First-principles data

The (011) facet of montroydite (mercury monoxide) (O termination above 2 Hg) was studied in r2SCAN+rVV10, where its surface energy γ equals 0.50 J m⁻².
Within r²SCAN, a (100)-oriented cubic Sr3Ta4O12 surface (space group #204) (2 O termination above Ta4O4) is found to have a vacuum work function of 1.94 eV.